DFT results

DFT (PBEsol) predicts that CsAgZnSe2 in Cmme (on the lattice of CsAuZnSe2) has a hole effective mass (harmonic mean over directions) of 0.656 m0.
DFT (r2SCAN) predicts that Mn2CoPt in P4/mmm (remark: doubtful) has a ⟨v_F⟩ of 2.937 10⁵ m/s.